MACE-MPA-0+D3(BJ) (machine-learned potential) predicts that CuAgO3 [P2, no. 3] (2 + 2 superlattice) has an E_form of -0.31 eV per atom.